DFT results

At the PET-OMat-S (machine-learned potential) level, In₂GaNAs₂ in P3m1 shows a Hill-averaged shear modulus GH of 27.77 GPa, a Hill-averaged Young's modulus of 72.67 GPa, a second-order elastic constant C11 of 102.2 GPa, a second-order elastic constant C12 of 40.07 GPa, a second-order elastic constant C13 of 38.57 GPa and a second-order elastic constant C33 of 134.7 GPa. According to PET-OMAD-S (machine-learned potential), In₃Ga₂ScN₆ in P3m1 has a Hill-averaged shear modulus GH of 56.24 GPa, a Hill-averaged Young's modulus of 149.2 GPa, a second-order elastic constant C11 of 224.2 GPa, a second-order elastic constant C12 of 107.7 GPa, a second-order elastic constant C13 of 93.78 GPa and a second-order elastic constant C33 of 252.6 GPa. According to EAM (force field), Fe₄Pd₂PtNi in C2/m has a Hill-averaged shear modulus GH of 51.27 GPa, a Hill-averaged Young's modulus of 138.8 GPa, a VRH Poisson's ratio of 0.353, a polycrystalline longitudinal elastic wave velocity vl of 4.473 km s⁻¹, a transverse sound velocity vt of the polycrystalline aggregate of 2.131 km s⁻¹ and a Debye characteristic temperature from elastic data of 305.9 K. According to MACE-MPA-0 (machine-learned potential), In₆PAs₅ in Cm has a Hill-averaged shear modulus GH of 21.82 GPa, a Hill-averaged Young's modulus of 57.86 GPa, a VRH Poisson's ratio of 0.326, a Vickers hardness (empirical model) of 3.295 GPa, a polycrystalline longitudinal elastic wave velocity vl of 4.032 km s⁻¹ and a transverse sound velocity vt of the polycrystalline aggregate of 2.049 km s⁻¹. According to rigid-ion Morse (force field), TiSi₃O₈ in P2/m has a Hill-averaged shear modulus GH of 130.7 GPa, a Hill-averaged Young's modulus of 340.4 GPa, a VRH Poisson's ratio of 0.302, a polycrystalline longitudinal elastic wave velocity vl of 10.64 km s⁻¹, a transverse sound velocity vt of the polycrystalline aggregate of 5.667 km s⁻¹ and a Debye characteristic temperature from elastic data of 911.5 K. According to MACE-MPA-0 (machine-learned potential), LiCdPO₄ in I4̄ has a Hill-averaged shear modulus GH of 22.01 GPa, a Hill-averaged Young's modulus of 58.30 GPa, a second-order elastic constant C11 of 85.75 GPa, a second-order elastic constant C12 of 38.78 GPa, a second-order elastic constant C13 of 45.96 GPa and a second-order elastic constant C33 of 66.67 GPa. According to PET-OMAD-S+D3(BJ) (machine-learned potential), GeHf₅N₈ in Pm has a Hill-averaged shear modulus GH of 47.96 GPa, a Hill-averaged Young's modulus of 129.6 GPa, a VRH Poisson's ratio of 0.351, a polycrystalline longitudinal elastic wave velocity vl of 4.920 km s⁻¹, a transverse sound velocity vt of the polycrystalline aggregate of 2.357 km s⁻¹ and a Debye characteristic temperature from elastic data of 321.4 K. At the MACE-MPA-0 (machine-learned potential) level, KCeTiO₄ in P4/nmm shows a Hill-averaged shear modulus GH of 43.41 GPa, a Hill-averaged Young's modulus of 111.2 GPa, a second-order elastic constant C11 of 159.5 GPa, a second-order elastic constant C12 of 40.84 GPa, a second-order elastic constant C13 of 60.80 GPa and a second-order elastic constant C33 of 117.3 GPa. According to DFT-PBEsol, Rb₂PdC₂ in P3̄m1 has a Hill-averaged shear modulus GH of 14.88 GPa, a Hill-averaged Young's modulus of 39.12 GPa, a second-order elastic constant C11 of 35.96 GPa, a second-order elastic constant C12 of 17.38 GPa and a second-order elastic constant C13 of 10.21 GPa. At the EAM (force field) level, PtAu in Pm3̄m shows a Hill-averaged shear modulus GH of 32.57 GPa, a Hill-averaged Young's modulus of 93.22 GPa, a ΔE relative to P6̄m2 of -45.24 meV/atom and a VRH Poisson's ratio of 0.431. According to MACE-MPA-0 (machine-learned potential), In₃GaSb₄ in Pmm2 has a Hill-averaged shear modulus GH of 19.38 GPa, a Hill-averaged Young's modulus of 50.52 GPa, a VRH Poisson's ratio of 0.304, a Vickers hardness (empirical model) of 2.926 GPa, a polycrystalline longitudinal elastic wave velocity vl of 3.556 km s⁻¹ and a transverse sound velocity vt of the polycrystalline aggregate of 1.888 km s⁻¹. According to SevenNet-0 (machine-learned potential), Ba4Sn3PbO12 in Im-3m has a Hill-averaged shear modulus GH of 75.20 GPa, a Hill-averaged Young's modulus of 187.6 GPa, a second-order elastic constant C11 of 229.9 GPa, a second-order elastic constant C12 of 70.74 GPa, a second-order elastic constant C44 of 72.40 GPa and a VRH Poisson's ratio of 0.247. According to PET-OMat-S (machine-learned potential), InGaAlSb₃ in Cm (Cm ordering, 57% unlike pairs) has a Hill-averaged shear modulus GH of 23.14 GPa, a Hill-averaged Young's modulus of 58.70 GPa, an ω_max(Γ) of the simulation cell of 297.9 cm-1, an energy measured from that of the Cm ordering with an unlike-pair fraction of 71% of 4.767 meV/atom, a VRH Poisson's ratio of 0.269 and a Vickers hardness (empirical model) of 3.494 GPa. At the SevenNet-l3i5 (machine-learned potential) level, MgCdZn₂O₄ in P1 (P1 ordering, 73% unlike pairs) shows a Hill-averaged shear modulus GH of 33.57 GPa, a Hill-averaged Young's modulus of 91.72 GPa, an ω_max(Γ) of the simulation cell of 559.8 cm-1 and a relative energy E_rel (reference: Cm ordering) of -10.66 meV/atom. According to DFT (LDA), InGaSb₂ in P3m1 (remark: doubtful) has a Hill-averaged shear modulus GH of 25.56 GPa, a Hill-averaged Young's modulus of 65.44 GPa, a second-order elastic constant C11 of 84.27 GPa, a second-order elastic constant C12 of 34.25 GPa, a second-order elastic constant C13 of 26.31 GPa and a second-order elastic constant C33 of 105.0 GPa. According to PET-OMat-S (machine-learned potential), IrCo₂Ni in P6̄m2 has a Hill-averaged shear modulus GH of 104.4 GPa, a Hill-averaged Young's modulus of 267.4 GPa, a second-order elastic constant C11 of 372.6 GPa, a second-order elastic constant C12 of 142.6 GPa, a second-order elastic constant C13 of 111.6 GPa and a second-order elastic constant C33 of 353.4 GPa.